We ran r²SCAN+rVV10 on a surface Mo atom (bonded to 2 O, H and 10 Mo; 1.1 Å below the adsorbate-free surface's top heavy atom; one of 3 alike) beside reacted trisilylamine (split into H6NSi3 (on Mo and O) and 3 × H (on Mo)) on Mo(110), with half a layer of O in threefold hollows (2×1) (coverage 0.89 per nm²) (remark: other products may be lower) and found that its shortest Mo–O bond length is 2.01 Å, its longest Mo-O bond distance is 2.06 Å, its Mo-H bond distance is 2.06 Å, its shortest Mo–Mo bond length is 2.61 Å and its longest Mo–Mo bond length is 3.22 Å.